Task: estimate the r2SCAN meta-GGA result for Nb3Os2Re3Ta (I4mm).
Answer: mass per unit volume 16.11 g/cm³, E_hull (compound itself excluded from the hull) 96 meV atom⁻¹, cohesive energy (E_coh) 7.58 eV per atom and total DOS at the Fermi energy 0.46 per eV per atom

Task: estimate the r2SCAN meta-GGA result for Y4AsP2 (I4/mmm).
Answer: mass per unit volume 4.53 g/cm³, E_hull (compound itself excluded from the hull) 56 meV atom⁻¹, cohesive energy (E_coh) 5.26 eV per atom and total DOS at the Fermi energy 0.37 per eV per atom

Task: estimate the r2SCAN meta-GGA result for Na4SiO4 (C2/c).
Answer: mass per unit volume 2.65 g/cm³, E_hull (compound itself excluded from the hull) 9 meV atom⁻¹ and cohesive energy (E_coh) 4.53 eV per atom
Measurements on Na4SiO4 (P-1) find a density of 2.5 g/cm³.

Task: estimate the r2SCAN meta-GGA result for LiRh2V (Fm-3m).
Answer: mass per unit volume 8.69 g/cm³, E_hull (compound itself excluded from the hull) -93 meV atom⁻¹, cohesive energy (E_coh) 4.74 eV per atom and total DOS at the Fermi energy 0.13 per eV per atom